DFT results

Q: What does r2SCAN+rVV10 give for a cubic ZrB12 (110)/cubic Lu2Ti2O7 (110) junction (remark: this method failed a lab check: work of separation)?
A: The work of separation is 1.45 J/m².

Task: estimate the r2SCAN+rVV10 result for CuAu(101) on TaN(001) (rock salt structure).
Answer: work of separation 2.24 J/m², W_ad (capped at 2γ_metal) 2.24 J/m², θ_c 54 deg and separation between the metal and substrate slabs 2.57 Å